## Cs3SmP2S8 in P21/c
r²SCAN+rVV10 results
Bader volume averaged over Cs sites: 36.9 Å³
Bader volume averaged over Sm sites: 17.8 Å³
Bader volume averaged over P sites: 9.9 Å³
Bader volume averaged over S sites: 31.1 Å³

## tetratin triphosphide (Sn$_{4}$P$_{3}$) in R$\bar{3}$m, #166
r2SCAN results
Bader volume averaged over Sn sites: 22.6 Å³
Bader volume averaged over P sites: 24.3 Å³

## NbPt3Al2 in P4/mmm
r2SCAN results
Bader volume averaged over Nb sites: 13.8 Å³
Bader volume averaged over Pt sites: 21.9 Å³
Bader volume averaged over Al sites: 5.0 Å³

## Ca$_{3}$MgMnO$_{6}$ in R$\bar{3}$c, #167
r²SCAN+U results
Bader volume averaged over Ca sites: 11.3 Å³
Bader volume averaged over Mg sites: 4.8 Å³
Bader volume averaged over Mn sites: 6.4 Å³
Bader volume averaged over O sites: 13.5 Å³

## SrSc2F8 in C2/m
r2SCAN results
Bader volume averaged over Sr sites: 15.7 Å³
Bader volume averaged over Sc sites: 8.0 Å³
Bader volume averaged over F sites: 11.9 Å³

## Sr$_{8}$Ag$_{2}$Au in C2/m, #12
r2SCAN results
Bader volume averaged over Sr sites: 35.9 Å³
Bader volume averaged over Ag sites: 67.2 Å³
Bader volume averaged over Au sites: 70.1 Å³

## C16H12N4O4Zn in C2/c
r²SCAN+rVV10 results
Bader volume averaged over Zn sites: 11.3 Å³
Bader volume averaged over C sites: 9.8 Å³
Bader volume averaged over O sites: 17.4 Å³
Bader volume averaged over N sites: 12.6 Å³
Bader volume averaged over H sites: 5.7 Å³

## Ta$_{11}$W in Cmmm, #65
r2SCAN results
Bader volume averaged over Ta sites: 17.6 Å³
Bader volume averaged over W sites: 20.4 Å³

## BaPt$_{2}$Ga in R$\bar{3}$m, #166
r2SCAN results
Bader volume averaged over Ba sites: 27.3 Å³
Bader volume averaged over Pt sites: 25.7 Å³
Bader volume averaged over Ga sites: 16.1 Å³

## EuZn$_{2}$ in Imma, #74
r2SCAN results
Bader volume averaged over Eu sites: 21.3 Å³
Bader volume averaged over Zn sites: 21.7 Å³

## Ti2VS6 in P-1
r²SCAN+rVV10 results
Bader volume averaged over Ti sites: 8.6 Å³
Bader volume averaged over V sites: 8.8 Å³
Bader volume averaged over S sites: 23.9 Å³

## Sc$_{6}$Pt$_{5}$In in Cmmm, #65
r2SCAN results
Bader volume averaged over Sc sites: 10.5 Å³
Bader volume averaged over Pt sites: 27.1 Å³
Bader volume averaged over In sites: 22.5 Å³

## SrZnSbH in P4/nmm, #129
r2SCAN results
Bader volume averaged over Sr sites: 19.6 Å³
Bader volume averaged over Zn sites: 16.6 Å³
Bader volume averaged over Sb sites: 37.3 Å³
Bader volume averaged over H sites: 12.4 Å³

## NbCoNi$_{2}$ in Amm2, #38
r2SCAN results
Bader volume averaged over Nb sites: 12.3 Å³
Bader volume averaged over Co sites: 11.8 Å³
Bader volume averaged over Ni sites: 11.9 Å³

## VPt12Ga3 in P4/mmm
r2SCAN results
Bader volume averaged over V sites: 8.9 Å³
Bader volume averaged over Pt sites: 16.5 Å³
Bader volume averaged over Ga sites: 10.3 Å³

## Hf4CuZn in P4/mmm
r2SCAN results
Bader volume averaged over Hf sites: 18.1 Å³
Bader volume averaged over Cu sites: 19.1 Å³
Bader volume averaged over Zn sites: 20.1 Å³

## CuTi$_{6}$N$_{4}$ in Cmcm, #63
r2SCAN results
Bader volume averaged over Cu sites: 20.0 Å³
Bader volume averaged over Ti sites: 9.3 Å³
Bader volume averaged over N sites: 11.5 Å³

## C$_{21}$H$_{14}$INO$_{2}$S in P$\bar{1}$, #2
r²SCAN+rVV10 results
Bader volume averaged over C sites: 10.8 Å³
Bader volume averaged over H sites: 6.5 Å³
Bader volume averaged over O sites: 19.6 Å³
Bader volume averaged over N sites: 17.0 Å³
Bader volume averaged over S sites: 6.0 Å³
Bader volume averaged over I sites: 45.4 Å³

## Ba2DyReO6 in Fm-3m
r2SCAN results
Bader volume averaged over Ba sites: 22.6 Å³
Bader volume averaged over Dy sites: 12.8 Å³
Bader volume averaged over Re sites: 10.0 Å³
Bader volume averaged over O sites: 13.2 Å³

## In$_{3}$GaP$_{4}$ in P$\bar{4}$3m, #215
r2SCAN results
Bader volume averaged over In sites: 21.3 Å³
Bader volume averaged over Ga sites: 15.5 Å³
Bader volume averaged over P sites: 28.8 Å³

## CrMoF$_{6}$ in R$\bar{3}$, #148
r²SCAN+U results
Bader volume averaged over Cr sites: 7.4 Å³
Bader volume averaged over Mo sites: 12.7 Å³
Bader volume averaged over F sites: 13.8 Å³

## TiFe2Pt in P4/mmm
r2SCAN results
Bader volume averaged over Ti sites: 9.3 Å³
Bader volume averaged over Fe sites: 12.3 Å³
Bader volume averaged over Pt sites: 20.3 Å³

## Na$_{2}$(NH$_{3}$)$_{2}$B$_{12}$H$_{12}$ in P$\bar{3}$m1, #164
r²SCAN+rVV10 results
Bader volume averaged over Na sites: 10.1 Å³
Bader volume averaged over B sites: 6.8 Å³
Bader volume averaged over N sites: 19.4 Å³
Bader volume averaged over H sites: 9.0 Å³

## Zr$_{4}$C$_{2}$PS in P$\bar{6}$m2, #187
r2SCAN results
Bader volume averaged over Zr sites: 12.7 Å³
Bader volume averaged over C sites: 15.4 Å³
Bader volume averaged over P sites: 22.2 Å³
Bader volume averaged over S sites: 21.7 Å³

## Ta$_{4}$NbMo$_{3}$ in Pmmm, #47
r2SCAN results
Bader volume averaged over Ta sites: 16.2 Å³
Bader volume averaged over Nb sites: 16.4 Å³
Bader volume averaged over Mo sites: 18.1 Å³

## C$_{12}$H$_{20}$N$_{6}$O$_{8}$S$_{2}$Zn in C2/m, #12
r²SCAN+rVV10 results
Bader volume averaged over Zn sites: 8.8 Å³
Bader volume averaged over C sites: 9.9 Å³
Bader volume averaged over O sites: 16.7 Å³
Bader volume averaged over N sites: 12.2 Å³
Bader volume averaged over H sites: 4.3 Å³
Bader volume averaged over S sites: 32.0 Å³

## Nb$_{6}$Cr$_{5}$Fe in Immm, #71
r2SCAN results
Bader volume averaged over Nb sites: 15.5 Å³
Bader volume averaged over Cr sites: 13.8 Å³
Bader volume averaged over Fe sites: 15.2 Å³

## Ti$_{3}$Pt$_{2}$Ga$_{4}$ in C2/m, #12
r2SCAN results
Bader volume averaged over Ti sites: 11.0 Å³
Bader volume averaged over Pt sites: 22.8 Å³
Bader volume averaged over Ga sites: 15.4 Å³

## Ag$_{3}$Al$_{4}$ in R3m, #160
r2SCAN results
Bader volume averaged over Ag sites: 18.9 Å³
Bader volume averaged over Al sites: 14.6 Å³

## barytocalcite barium calcium carbonate
r2SCAN results
Bader volume averaged over Ba sites: 23.9 Å³
Bader volume averaged over Ca sites: 11.7 Å³
Bader volume averaged over C sites: 3.2 Å³
Bader volume averaged over O sites: 15.2 Å³

## Ca$_{3}$Al$_{2}$N$_{4}$ in P2$_{1}$2$_{1}$2$_{1}$, #19
r2SCAN results
Bader volume averaged over Ca sites: 12.9 Å³
Bader volume averaged over Al sites: 3.9 Å³
Bader volume averaged over N sites: 19.1 Å³

## Zr$_{4}$IrAu in F$\bar{4}$3m, #216
r2SCAN results
Bader volume averaged over Zr sites: 17.3 Å³
Bader volume averaged over Ir sites: 28.7 Å³
Bader volume averaged over Au sites: 27.7 Å³